| formula | symmetry | theory | result |
|---|---|---|---|
| C14H20O6 | P-1, No. 2 | r2SCAN+rVV10 | gap slope with pressure -105 meV/GPa; theoretical gap slope with log volume 1.19 eV; theoretical least direct gap slope with log volume 1.21 eV; hydrostatic bulk modulus 11.3 GPa |
| Ca2MgRhO6 | P21/c | r2SCAN meta-GGA | gap slope with pressure -8.6 meV/GPa; theoretical gap slope with log volume 1.24 eV; theoretical least direct gap slope with log volume 1.24 eV; log moment slope with log volume 0.21; hydrostatic bulk modulus 145 GPa |
| Al2GeS | I-42d, No. 122 | r2SCAN meta-GGA | gap slope with pressure -29.8 meV/GPa; theoretical gap slope with log volume 2.06 eV; theoretical least direct gap slope with log volume 0.76 eV; hydrostatic bulk modulus 69.1 GPa |
| Sb16Se21S3 | P-1 | r2SCAN+rVV10 | gap slope with pressure -16.5 meV/GPa; theoretical gap slope with log volume 0.38 eV; theoretical least direct gap slope with log volume 1.01 eV; hydrostatic bulk modulus 23.2 GPa |